Calculated properties

Within MACE-MPA-0 (machine-learned potential), monoclinic La2H2Te2SeS (space group Pm) (remark: doubtful: the cell and its end members may not have kept one structure) is found to have an energy of mixing from LaHTeSe and LaHTeS in the Pm structure of 15.86 meV/atom.